| Compound | Case | Method | Transition level above valence band (+1/0) [eV] | Transition level below conduction band (+1/0) [eV] | Transition level above valence band (0/-1) [eV] | Transition level below conduction band (0/-1) [eV] |
|---|---|---|---|---|---|---|
| gray elemental selenium | interstitial hydrogen atom | HSE06 | 0.75 | 0.82 | 0.90 | 0.67 |